Calculated properties

We ran MACE-MPA-0 (machine-learned potential) on La₂Rh₄CoAs₃ (P4̄m2, tetragonal) and found that its G_Hill is 40.98 GPa, its E_VRH is 111.6 GPa, its elastic stiffness constant C11 is 191.4 GPa, its elastic stiffness constant C12 is 87.18 GPa, its elastic stiffness constant C13 is 116.5 GPa and its elastic stiffness constant C33 is 193.2 GPa.